Crystal; Space group; Method; Result
LuSe3; Cmcm; PBE; "density 6.95 g/cm³; energy above competing phases 29 meV/atom; cohesive energy 4.11 eV/atom; states at Fermi level 0.18 per eV per atom"
NaHg; No. 65; PBEsol; "density 7.54 g/cm³; states at Fermi level 0.35 per eV per atom"
LiScAs2O7; No. 5; r2SCAN; "density 3.80 g/cm³; energy above competing phases 0 meV/atom; cohesive energy 4.97 eV/atom"
Sr3RhPt2; No. 193; PBEsol; "density 7.85 g/cm³; states at Fermi level 0.65 per eV per atom"
barium tetrafluoroberyllate; No. 88; r2SCAN; "density 4.40 g/cm³; energy above competing phases 36 meV/atom; cohesive energy 5.46 eV/atom"
CsCl-type MgRh; Pm-3m; r2SCAN; "density 7.16 g/cm³; cohesive energy 4.04 eV/atom; states at Fermi level 0.449 per eV per atom"
OsB; P63/mmc; r2SCAN; "density 16.07 g/cm³; energy above competing phases 89 meV/atom; cohesive energy 7.33 eV/atom; states at Fermi level 0.20 per eV per atom"
CaAc2Te7; No. 65; r²SCAN+rVV10; "density 6.73 g/cm³; energy above competing phases 41 meV/atom; cohesive energy 4.10 eV/atom; states at Fermi level 0.16 per eV per atom"